Calculated properties

According to r2SCAN+rVV10, a substrate-free Hf$_{0.5}$Zr$_{0.5}$O$_{2}$ film with a thickness of 6 cation layers, cut parallel to the (001) plane of the polar Pca21 crystal (polar c axis, alternating Hf and Zr planes, 1 O per 26 Å² cell on each surface replaced by 2 Cl apiece, surfaces labeled by the as-cut polarization) (remark: not checked against measurements; the film left that phase as it relaxed, and what it became depends on the search) has a cation interlayer relaxation Δd_1,2 vs. bulk (counted from the P+ surface) of -5.4 % and a cation interlayer relaxation Δd_5,6 vs. bulk (counted from the P+ surface) of -6.5 %.